Computed values

At the DFT-r2SCAN level, SrSnO2 [P21/m] shows a harmonic mean of the directional hole effective masses of 3.077 mₑ.

At the DFT-PBE level, Al5GaAs4Sb2 [P1] (+2% biaxial strain in the (100) plane, other dimensions held) shows a mean nearest-neighbor separation of 2.543 angstrom, a minimum distance from As to its nearest neighbors of 2.511 angstrom and a first-shell As bond distance (max.) of 2.573 angstrom.